Computed values

Calculations on substitutional Au on the Ir site (Au_Ir) in Al4CuAg2Ir [P3m1] (1/4 substitution) with HSE03 yield a density of states N(E) averaged over approximately EF ± 0.4 eV of 0.191 states/eV per atom.

Calculations on ZnLaAsN [P63mc] with r²SCAN+SOC yield a density of states N(E) averaged over approximately EF ± 0.4 eV of 0.759 states/eV per atom.

With PBEsol, we obtain for substitutional Fe on the Ni site (Fe_Ni) in Cu2NiIrSc4 [R-3m] (1/4 substitution) a density of states N(E) averaged over approximately EF ± 0.4 eV of 0.679 states/eV per atom.

Calculations on substitutional Os on the Fe site (Os_Fe) (site 3 of 5) in Fe10O11 [P-1] (1/20 substitution) with LDA (remark: not the ground state) yield a density of states N(E) averaged over approximately EF ± 0.4 eV of 0.709 states/eV per atom, a spin polarisation near the Fermi level of -49.29 %, a total magnetic moment per cell of 79.36 Bohr magnetons and a largest atomic spin magnetic moment of 3.722 Bohr magnetons.

With HSE06, we obtain for ZnPdAgMg [Pmmm] (remark: doubtful: it relaxed to a cell whose proportions differ from the given one's by over 8%) a density of states N(E) averaged over approximately EF ± 0.4 eV of 0.287 states/eV per atom and a mixing enthalpy with respect to P4/mmm MgAg2Zn and P4/mmm MgPd2Zn of 23.60 meV/atom.

Calculations on Bi4TiHf3 [Pmmn] with LDA yield a density of states N(E) averaged over approximately EF ± 0.4 eV of 0.820 states/eV per atom.

With PBEsol, we obtain for substitutional Mn on the Ti site (Mn_Ti) in AlPtRuTi [P4mm] (1/8 substitution) a density of states N(E) averaged over approximately EF ± 0.4 eV of 0.466 states/eV per atom, a spin polarisation near the Fermi level of -0.37 %, a total magnetic moment per cell of 4.858 Bohr magnetons and a largest atomic spin magnetic moment of 3.748 Bohr magnetons.

Calculations on Sr8Sb5Te [I-4] with HISS yield a density of states N(E) averaged over approximately EF ± 0.4 eV of 0.492 states/eV per atom.

With r2SCAN, we obtain for Ni4LaGe2 [I4/mcm] a density of states N(E) averaged over approximately EF ± 0.4 eV of 0.679 states/eV per atom.

With HSE06, we obtain for a neutral Bi interstitial (Bi_i) in Bi3Zn2Ca2 [P-1] (cell size N_atoms = 28) a density of states N(E) averaged over approximately EF ± 0.4 eV of 0.183 states/eV per atom.

Calculations on GaPt4Ca2Si3 [C222] with optPBE-vdW yield a density of states N(E) averaged over approximately EF ± 0.4 eV of 0.489 states/eV per atom.

Calculations on Co2Fe [R3m] with LDA yield a density of states N(E) averaged over approximately EF ± 0.4 eV of 1.232 states/eV per atom, a spin polarisation near the Fermi level of -39.95 % and a largest atomic spin magnetic moment of 2.600 Bohr magnetons.

Calculations on F substituting for N (site 2 of 3) in Nb2MoN3 [P-6m2] (1 in 24) with PBEsol yield a density of states N(E) averaged over approximately EF ± 0.4 eV of 0.456 states/eV per atom.

With PBEsol, we obtain for substitutional Co on the Pt site (Co_Pt) (site 2 of 4) in Pt7HfCa2P3 [F222] (1/14 substitution) a density of states N(E) averaged over approximately EF ± 0.4 eV of 0.373 states/eV per atom.

Calculations on CuPd2V [Fmmm] with BEEF-vdW yield a density of states N(E) averaged over approximately EF ± 0.4 eV of 0.793 states/eV per atom and a largest atomic spin magnetic moment of 1.437 Bohr magnetons.

Calculations on the (010) surface of IrB [Pnma] (5.7 Å film) with HSEsol yield a density of states N(E) averaged over approximately EF ± 0.4 eV of 0.189 states/eV per atom.

With BEEF-vdW, we obtain for GaCu2AgS4 [Pmn21] a density of states N(E) averaged over approximately EF ± 0.4 eV of 0.675 states/eV per atom.

With PBEsol, we obtain for FeTaB4 [P6/mmm] a density of states N(E) averaged over approximately EF ± 0.4 eV of 0.399 states/eV per atom.

With PBEsol, we obtain for a neutral Co-on-Sc antisite in ScCoBN [P4/nmm] (32-atom cell) a density of states N(E) averaged over approximately EF ± 0.4 eV of 0.451 states/eV per atom, a spin polarisation near the Fermi level of -4.42 % and a largest atomic spin magnetic moment of 2.100 Bohr magnetons.

With r2SCAN, we obtain for a neutral Sr interstitial (Sr_i) in LaSrSi4 [I-4m2] (cell size N_atoms = 30) a density of states N(E) averaged over approximately EF ± 0.4 eV of 0.348 states/eV per atom.

With r2SCAN, we obtain for substitutional Nb on the Ti site (Nb_Ti) (site 5 of 5) in Ga11Ti5 [P4mm] (10% Nb substitution) a density of states N(E) averaged over approximately EF ± 0.4 eV of 0.350 states/eV per atom.

With r²SCAN+SOC, we obtain for ZnIr2V [P4/mmm] a density of states N(E) averaged over approximately EF ± 0.4 eV of 0.715 states/eV per atom.

With LDA, we obtain for Sc substituting for Ti in ZrTi4 [C2/m] (1 in 24) a density of states N(E) averaged over approximately EF ± 0.4 eV of 1.617 states/eV per atom.

With HLE17, we obtain for neutral Na on the Tl site (Na_Tl) (next to 5 K, 1 Na and 6 Tl) in Tl13Na3K8 [R-3m] (cell size N_atoms = 24) a density of states N(E) averaged over approximately EF ± 0.4 eV of 0.422 states/eV per atom.

Calculations on substitutional Zn on the Ga site (Zn_Ga) in Al2GaZr [I4/mmm] (1/9 substitution) with PBEsol yield a density of states N(E) averaged over approximately EF ± 0.4 eV of 0.358 states/eV per atom.

With HSE06, we obtain for a neutral Co interstitial in Co2Ga3 [P-3m1] (30-atom cell) a density of states N(E) averaged over approximately EF ± 0.4 eV of 0.439 states/eV per atom.

Calculations on a neutral Li-site vacancy (V_Li) (site 2 of 2) in CuLi2As [P-3m1] (cell size N_atoms = 32) with r2SCAN yield a density of states N(E) averaged over approximately EF ± 0.4 eV of 0.091 states/eV per atom.

With PBEsol, we obtain for a neutral Sb-site vacancy (V_Sb) in PdSrSb [I41md] (cell size N_atoms = 30) a density of states N(E) averaged over approximately EF ± 0.4 eV of 0.470 states/eV per atom.

With N12, we obtain for Al3NiRhRu [P4mm] a density of states N(E) averaged over approximately EF ± 0.4 eV of 0.332 states/eV per atom, a shear modulus (VRH average) of 115.1 GPa, an isotropic Young's modulus in the Voigt–Reuss–Hill (VRH) scheme of 290.4 GPa, a C11 of 333.3 GPa, a C12 of 141.6 GPa and a C13 of 134.2 GPa.

With PBEsol, we obtain for Sc6Se5 [C2/m] a density of states N(E) averaged over approximately EF ± 0.4 eV of 0.584 states/eV per atom.

Calculations on substitutional Zn on the Nb site (Zn_Nb) in Nb3S4 [P63/m] (1/12 substitution) with r²SCAN+D3(BJ)-ATM yield a density of states N(E) averaged over approximately EF ± 0.4 eV of 0.339 states/eV per atom.

Calculations on Al4Mo [P1] with optB88-vdW yield a density of states N(E) averaged over approximately EF ± 0.4 eV of 0.363 states/eV per atom.